[r2SCAN ΔSCF on r2SCAN+rVV10 geometries] silanol-terminated SiO2 (α-cristobalite, (101) face) with 4.9 single ≡Si–OH sites per nm², W atom (in C10H24N3O3W; bonded to 3 N, and to O of the surface) of the adsorbed product of the step O-W(NtBu)2(NMe2)* + O3 → O-W(NtBu)2(NMeCH2-OOOH)* (earlier: W(NtBu)2(NMe2)2 binds at O-H and loses NMe2 as HNMe2), surface coverage 0.61 nm⁻² (remark: its lab check passed, but had no case like this; its calibration, in a metal, may not carry over; the product may have lower forms; less sure for a transition metal in a compound): BE(W 4f7/2) relative to E_vac of the surface prior to adsorption (single-line experimental calibration) = 39.32 eV
[LC-ωPBE] Si_2O≡Si• defect near the interface of the Al-doped HfO2/SiO2/Si(001) stack, 0.4 Å into the Si from interface 4, the lower (001) face of Si against SiO2, total charge 0, reaction: Si• + H2 → Si-H + H (remark: one path at one site in one model; the released atom ends up bonded, not free; an end point may not be fully relaxed; the same calculation in HSE06 missed its lab check): TS energy referenced to the separated reactants, neutral dangling bond and gas-phase H2 = 0.97 eV, energy of the reaction-path end point relative to the neutral dangling bond and H2 at infinite separation = 0.00 eV
[HSE06 at r2SCAN's lattice] hexagonal lanthanum sesquioxide [P-3m1, #164], Hf_La-O_i pair, charge +1, at a 6-fold site of O, C1 symmetry, local vibrational mode: the only one found about its light atoms, mainly a stretch of O-O (remark: its lab check passed, but had no case like this): harmonic vibrational frequency = 1005 cm-1
[HSE06 on r2SCAN geometries] amorphous In-Ga-Zn oxide (In:Ga:Zn = 3:2:1), O atom (bonded to 2 In and 1 Ga; 3.08 Å from the defect) at an O vacancy (charge +2; the missing O was bonded to 3 In and 1 Ga; nearest metals In at 2.3 Å, In at 2.4 Å, Ga at 2.4 Å, In at 2.5 Å and Ga at 3.7 Å) (remark: such values missed their lab check; a learned potential made the glass): ¹⁷O C_Q = 5.46 MHz